Calculated properties

LDA gives orthorhombic In2GaSb3(0 1 0) surface (#44) (6.8 Å thick) a work function of 4.71 eV.
PBEsol predicts that tetragonal Ti2PdZn(1 1 0) surface (#123) (9.0 Å thick) has a work function of 4.62 eV.
PBE predicts that monoclinic BiSb3Se3Te3(0 1 0) surface (#8) (6.3 Å thick) has a work function of 4.72 eV.
PBE gives a film with its surfaces parallel to the (111) planes of Ag (elemental silver) (slab thickness of about 10 Å) a work function of 4.42 eV.